{"compound": "Fe2ScSbS5", "space_group": "C2/m", "method": "r2SCAN+rVV10", "largest atom-resolved magnetic moment [Bohr magnetons]": 3.32, "magnetization [T]": 0.00, "energy gain of the FM state over the most stable alternative spin configuration [meV per magnetic atom]": -51}
{"compound": "HfTi2Cr3Ge3", "space_group": "Amm2", "method": "r²SCAN", "largest atom-resolved magnetic moment [Bohr magnetons]": 2.47, "magnetization [T]": 0.46, "abs(P(E_F)) [%]": 9, "energy gain of the FM state over the most stable alternative spin configuration [meV per magnetic atom]": 130}